[rev-vdW-DF2] 1T-PtSe2 [P-3m1] (remark: without LO-TO splitting): maximum zone-center phonon frequency (no LO-TO splitting) = 221 cm⁻¹
[DFT-r2SCAN] TaNbN2 [P3m1], at 5 GPa: calculated E_gap = 0.0 eV